Calculations on adsorbed atomic I on the (100) surface of Cu in Fm-3m (unreconstructed, with the step along [011], on the vicinal (9 -1 1) surface with terraces 11.4 Å wide, one I per 7.6 Å of step, with I at the step, bonded to 2 Cu of the step's edge) with DFT-PBEsol (remark: not checked against measurements; on a coarse k-mesh; may be a saddle) yield an energy relative to the most stable step site of 0.17 eV.